Simulation summary

Compound, System, Theory, Remark, O 1s BE shift (initial state only) vs. mean O BE of the defect-free film [eV], Change in the atom's initial-state O 1s binding energy on introducing the defect [eV]
amorphous InGaZnO4 generated with a cooling rate of 270 K/ps, "O atom (bonded to 2 In and 2 Zn; 3.83 Å from the defect) at an O vacancy holding two H (charge 0; as two H on metals; the missing O was bonded to 2 In and 1 Ga; nearest metals Ga at 1.8 Å, In at 2.3 Å, Zn at 2.8 Å, In at 2.9 Å and Zn at 3.5 Å)", DFT-r2SCAN, not checked against measurements; a learned potential made the glass; includes a lasting rearrangement of the glass; with the core hole its sign may differ, -0.35, 0.11